First-principles data

r²SCAN+rVV10 predicts that Ag2HgSiSe3S [No. 31] (elements: metals) has a lowest formation energy of an A_B + B_A antisite defect pair of 0.13 eV. r²SCAN predicts that Pr2GaTe [Cmcm] has a lowest formation energy of an A_B + B_A antisite defect pair of 0.53 eV. r²SCAN+rVV10 gives Cd3Te2S [No. 9] (elements: metals) a lowest formation energy of an A_B + B_A antisite defect pair of 3.69 eV. r²SCAN predicts that CuPt-ordered InGaP2 [No. 160] has a lowest formation energy of an A_B + B_A antisite defect pair of -0.29 eV. r²SCAN predicts that ScCoGe [No. 189] has a lowest formation energy of an A_B + B_A antisite defect pair of 1.69 eV. r²SCAN predicts that Nb3Mo13 [No. 221] has a lowest formation energy of an A_B + B_A antisite defect pair of 0.01 eV. r²SCAN predicts that La2Ni9Al [No. 65] has a lowest formation energy of an A_B + B_A antisite defect pair of 0.05 eV. r²SCAN predicts that Ag2InAlSe4 [No. 82] has a lowest formation energy of an A_B + B_A antisite defect pair of 0.08 eV. r²SCAN gives SrGd2O4 [Pnma] a lowest formation energy of an A_B + B_A antisite defect pair of 1.03 eV. r²SCAN predicts that Y3Ga3Al [No. 12] has a lowest formation energy of an A_B + B_A antisite defect pair of 0.17 eV. r²SCAN gives SrAl4 [No. 139] (remark: another defect is cheaper) a lowest formation energy of an A_B + B_A antisite defect pair of 3.82 eV. r²SCAN predicts that Mg4TiN4 [No. 63] (elements: metals) has a lowest formation energy of an A_B + B_A antisite defect pair of 1.25 eV.